L10 VPt; r2SCAN+SOC (remark: doubtful: it includes the strain energy of another functional's geometry); formation enthalpy: -0.6 eV atom⁻¹
BaZnIn6 [P4/mmm]; HSE; formation enthalpy: -0.3 eV atom⁻¹